Simulation summary

| Crystal | Symmetry | System | Method | Remark | Result |
|---|---|---|---|---|---|
| O at the Σ11 (113)[11̄0] STGB of Rh (fcc) | - | interstitial solute, N/A = 1.19 nm⁻² | r2SCAN + Landauer transport | this method missed its lab check on pure metals' clean boundaries; may not be converged | specific resistance added to the clean boundary's 0.046 fΩ m²; specific resistance 0.240 fΩ m²; mean electron reflection probability 36.2 %; Landauer conductance per area 1.508 ×10¹⁵ S/m² |
| Al3 Hf2 | Fdd2 | r2SCAN-optimized geometry with lattice parameters c < a < b | r2SCAN with spin–orbit coupling | - | product ρλ of resistivity and mean free path (constant mean free path, along a) 20.9 ×10⁻¹⁶ Ω m²; product ρλ of resistivity and mean free path (constant mean free path, along b) 25.8 ×10⁻¹⁶ Ω m²; product ρλ of resistivity and mean free path (constant mean free path, along c) 13.7 ×10⁻¹⁶ Ω m²; product ρλ of resistivity and mean free path (constant mean free path, from the conductivity's mean over directions) 18.8 ×10⁻¹⁶ Ω m² |
| aqueous conversion of [Ga(C2H5O7P2)(OH)(H2O)2]⁻ (trigonal bipyramidal, singlet, ligand bound by 2 phosphoryl O, protonated at alcohol O and phosphoryl O) to [Ga(C2H6O7P2)(OH)2(H2O)]⁻ (trigonal bipyramidal, singlet, ligand bound by 2 phosphoryl O, protonated at alcohol O and phosphoryl O ×2) | - | balanced by liquid water; ligand, in any protonation state: 1-hydroxyethane-1,1-diphosphonate | ωB97M-V/SMD//B3LYP-D4 with no outer waters | not checked against measurements | standard Gibbs energy change at 25 °C 4.8 kJ/mol |
| gas-phase reaction SiH2I2 → SiI2 + H2 | - | - | ωB97M-V//PBE0-D3(BJ) | this method missed its lab check on main-group barriers | activation enthalpy at 298 K (one step) 262.2 kJ/mol |
| α-Al₂O₃ | - | Hf incorporated on the Al sublattice, total spin moment of 0 μB in the -1 charge state and 1 μB in the -2 charge state | HSE06 | such values missed their lab check | relaxation energy (charge -1, from the geometry of charge -2) 1.45 eV; Huang Rhys factor (charge -1, from the geometry of charge -2) 29; effective phonon energy (charge -1, along the -1/-2 configuration coordinate) 41 meV; relaxation energy (charge -2, from the geometry of charge -1) 1.12 eV; Huang Rhys factor (charge -2, from the geometry of charge -1) 23; effective phonon energy (charge -2, along the -1/-2 configuration coordinate) 37 meV |
| polar orthorhombic Hf₀.₅Zr₀.₅O₂(001) thin film (space group Pca2_1) with cobalt-terminated CoSi₂(001) top and bottom electrodes shorted together | - | 8 cation planes thick, ordered alloy, fluorite-type CoSi2 strained to fit the film, abrupt single-domain model, polarization counted from cubic fluorite, polarized from bottom to top, with one O vacancy in the outermost layer at the top interface, one per 53 Å², neutral cell | LDA on r2SCAN+rVV10 geometries | not checked against measurements; the electrode is strained by up to 5.1% | vacancy formation energy (relative to O2 at 0 K, uncorrected) 5.16 eV |
| bare cobalt(0001) | - | reaction MoCl5 → MoCl4* + Cl* at a full inhibitor layer of acetic acid (bound by AcOH → C2H3O2* + ½ H2; 6.8 per nm²), A = 1.47 nm² per cell | rev-vdW-DF2//r2SCAN+rVV10 | not checked against measurements; a product has no bond to the surface, and might desorb; the inhibitors move aside, over an unknown barrier | reaction energy (from the separated reactants to the adsorbed products) -0.50 eV |
| hydrolysis of the Si–Sn bond in the SiGeSn cluster model Si(OH)₃-SnH₃ by H2O in aqueous solution | - | 3 additional explicit water molecules, pure water, associative mechanism | LC-ωPBE-D3(BJ)/SMD//B3LYP-D4 | this method missed its lab check | Gibbs energy barrier at 25 °C (largest rise from the reactants or any minimum reached first) 82.1 kJ/mol; log10 of the Eyring rate per bond in s⁻¹ (25 °C, in pure water) -1.6 |